DFT results

TS1 structure for attack of HF on Zr(OH)3-OZr(OH)3 (a molecular model of ZrO2) leading to Zr–O cleavage in water, 2 further explicit waters, etchant at 1 mol/L, a path on which the metal first binds the new group; at this point: Zr-F forms by B3LYP-D4/C-PCM => length of the Zr–O bond to the leaving group 1.958 angstrom, imaginary frequency (absolute value) 99 1/cm, d(Zr–F) of the forming bond 3.157 angstrom, angle between the incoming and leaving groups at the reaction center 78 °
second intermediate species formed as HF splits the zirconium–oxygen bond of ZrF3-OZr(OH)3 (a cluster mimicking ZrO2) in aqueous solution, 3 further explicit waters, etchant at 1 mol/L, a path on which the metal first binds the new group; at this point: with the bond whole and a new group other than water on the metal by B3LYP-D4/C-PCM => length of the Zr–O bond to the leaving group 2.161 angstrom